Calculated properties

According to r²SCAN, HfFeRuSi in F-43m has a shear modulus of 121 GPa, a Young's modulus of 309 GPa, a Poisson ratio of 0.28, a density of 11.1 g/cm³, a hydrostatic bulk modulus of 235 GPa and a universal anisotropy index of 0.08. According to r²SCAN, SrMgZnSi$_2$ in I$\bar{4}$m2 has a shear modulus of 45.4 GPa, a Young's modulus of 110 GPa, a Poisson ratio of 0.21, a density of 3.75 g/cm³, a hydrostatic bulk modulus of 62.2 GPa and a universal anisotropy index of 0.08.